In6TeSeF14 (Cm)
functional: SevenNet-0+D3(BJ) (machine-learned potential)
remark: doubtful: this method may have relaxed the cell to another structure than the given one
ΔE_mix vs. P3m1 In3SeF7 and P3m1 In3TeF7: 3.129 meV per atom